Calculated properties

Rb4SnO4 (space group P-1), electrons by r2SCAN+SOC => S (600 K, doping 1e+18 cm⁻³) -473 uV/K, S (600 K, doping 1e+19 cm⁻³) -278 uV/K, S (600 K, doping 1e+20 cm⁻³) -111 uV/K
Mo1 O3 (space group Cmcm, orthorhombic) by r2SCAN and r2SCAN+rVV10 (remark: has imaginary modes) => ε_inf 7.30, RI 2.70, birefringence 1.153, optical reflectivity at photon energies below Eg 0.211, electronic contribution to the polarizability 7.94 Å³ per formula unit, frequency of the highest polar LO mode 1071 cm-1 [observed: Mo1 O3 (Pnma): electronic permittivity 5.31, refractive index 2.3]
Si1 Ta2 (space group I4/mcm, tetragonal) by DFT-r2SCAN => energy below which phonons contribute half of the electrical resistivity at 77 K 14 meV
Al2 Au1 Cu1 O4 (space group P-6m2, hexagonal), at 300 K by DFT-r2SCAN => median mean free path of heat-carrying phonons 41 nm, median speed of heat-carrying phonons 3.9 km s⁻¹, median phonon scattering time for heat-carrying modes 11 ps